r2SCAN run on Ta3Be2B4 (C2/m), (001) surface (remark: on the Be side of (001), next to Be and Ta) finished: H2O dissociated-state energy with the fragments next to each other (r2SCAN meta-GGA) = -2.71 eV
r2SCAN run on CsHg4 (103) (I4/mmm) (remark: on (103), O next to Cs and Hg, H to Hg) finished: H2O dissociated-state energy with the fragments next to each other (r2SCAN meta-GGA) = 0.62 eV